First-principles data

formula & case & method & remark & result \\
\hline
SiH2Cl adsorbed on Ni/Si-terminated NiSi(111) precovered with 1.9 (Cp) per nm² & 1.54 nm² cell & r2SCAN+rVV10//rev-vdW-DF2 & the same calculation in rev-vdW-DF2 missed its lab check on clean surfaces & formation energy (gas-phase references: SiH$_4$, HCl, H$_2$) -1.94 eV \\
PF bound to the silicon-terminated (10$\bar{1}$1) face of hexagonal-phase MoSi$_2$ & - & RPBE//rev-vdW-DF2 & the same calculation in rev-vdW-DF2 missed its lab check & formation energy (gas-phase references: HF, PH$_3$, H$_2$) -0.58 eV \\
SiHCl$_2$/C54-TiSi$_2$(111) (Si termination, CH$_3$CH(CH$_3$)O precoverage 4.4 nm⁻²) & cell cross-section 1.36 nm^2 & rev-vdW-DF2 & this method missed its lab check on clean surfaces; the surface itself rearranges; the layer rearranges into a higher form than its reference, and a lower one may exist; an adsorbed state may be short-lived; the layer has a lower arrangement that the search missed; the search may have missed a lower arrangement of the layer & formation energy (gas-phase references: HCl, SiH$_4$, H$_2$) -0.96 eV; weakening of adsorption relative to the clean surface (positive if weaker) 1.34 eV \\
N on O's site in amorphous In-Ga-Zn oxide (In:Ga:Zn = 3:1:1) & at an O site originally bonded to In at 2.09 Å, In at 2.12 Å, In at 2.15 Å, Fermi level at the conduction band minimum, against ½N2 and ½O2 & HSE06 (relaxed in HSE06) & a learned potential made the glass; not checked against measurements, and a related check on crystals missed; one site in one model & ΔE$_f$ (charge +1) 5.31 eV; ΔE$_f$ (charge 0) 4.55 eV; ΔE$_f$ (charge -1) 4.47 eV \\